DFT results

When an O atom (bonded to 2 Ga and 2 Zn; 3.54 Å from the defect) at an O vacancy (charge +2; the missing O was bonded to 2 In, 1 Ga and 1 Zn; nearest metals In at 2.3 Å, Zn at 2.4 Å, In at 2.5 Å, Ga at 2.8 Å and Zn at 3.3 Å) in glassy InGaZnO4 is calculated with r²SCAN (remark: not checked against measurements; a learned potential made the glass; without the cell's charged background, about 0.2 eV higher per unit of positive charge; with the core hole its sign may differ), the initial-state O 1s binding-energy shift (relative to its element's mean in the defect-free film) is 0.15 eV and the initial-state O 1s binding-energy shift (relative to the same atom without the defect) is 0.22 eV.